Calculated properties

Compound, Symmetry, Case, Method, Remark, Result
intermetallic TaWMo(100) surface, I4mm, film 12.7 angstroms in thickness, MS-PBEl, -, density of states within about 0.2 eV of the Fermi energy 0.783 states/eV per atom
hafnium zirconium carbide (HfZr2C3), P-3m1, -, HSE, -, density of states within about 0.2 eV of the Fermi energy 0.102 states/eV per atom
intermetallic Hf5MnFe4(110) surface, P4/mmm, film 4.4 angstroms in thickness, GGA-PBEsol, -, density of states within about 0.2 eV of the Fermi energy 1.484 states/eV per atom; spin polarization near the Fermi level -51.31 %; max. atomic spin moment ms 2.280 μB
Sc2La2Sb2P, I4/mmm, -, r²SCAN, -, density of states within about 0.2 eV of the Fermi energy 0.847 states/eV per atom
VO2(R), -, "(110) surface plane, film 9.6 angstroms in thickness", r²SCAN, -, density of states within about 0.2 eV of the Fermi energy 0.363 states/eV per atom; spin polarization near the Fermi level 100 %; max. atomic spin moment ms 1.382 μB
intermetallic TiW2(110) surface, I4/mmm, film 11.1 angstroms in thickness, r²SCAN, -, density of states within about 0.2 eV of the Fermi energy 0.885 states/eV per atom
MoFe4, I4/mmm, "(101) surface, 8.4 Å film", r²SCAN, doubtful, density of states within about 0.2 eV of the Fermi energy 0.745 states/eV per atom; spin polarization near the Fermi level -18.12 %; max. atomic spin moment ms 3.129 μB
intermetallic CaSc2Zn9(100) surface, C2/m, film 12.8 angstroms in thickness, r²SCAN, -, density of states within about 0.2 eV of the Fermi energy 0.547 states/eV per atom
NiPSe3, C2/m, "2D slab, 2 monolayers", rVV10, not the ground state, density of states within about 0.2 eV of the Fermi energy 0.436 states/eV per atom; spin polarization near the Fermi level 7.70 %; max. atomic spin moment ms 1.111 μB
intermetallic Be6NiZn, R-3m, -, SG4, -, density of states within about 0.2 eV of the Fermi energy 0.195 states/eV per atom
barium iron rhodium arsenide (BaFeRhAs2), I-4m2, -, r²SCAN+rVV10, -, density of states within about 0.2 eV of the Fermi energy 0.460 states/eV per atom
CaGe2As2, R-3m, -, HSEsol, -, density of states within about 0.2 eV of the Fermi energy 0.036 states/eV per atom